We ran BLYP on AlB2-type WB₂ (#191) and found that its density of states within about 0.2 eV of the Fermi energy is 0.549 states/eV per atom, its mean magnitude of the group velocity on the Fermi surface is 6.256 10⁵ m/s, its Voigt–Reuss–Hill shear modulus is 130.5 GPa, its VRH Young's modulus is 339.9 GPa, its elastic constant C11 is 577.4 GPa and its elastic constant C12 is 149.4 GPa.
We ran PBEsol on MoNi (R-3m) and found that its density of states within about 0.2 eV of the Fermi energy is 1.215 states/eV per atom and its mean magnitude of the group velocity on the Fermi surface is 4.180 10⁵ m/s.
When TaSbBr (#156) is calculated with rev-vdW-DF2 (remark: doubtful), the density of states within about 0.2 eV of the Fermi energy is 0.509 states/eV per atom.
When Au₄SnIn (#146) (P = 8 GPa) is calculated with BLYP, the density of states within about 0.2 eV of the Fermi energy is 0.330 states/eV per atom.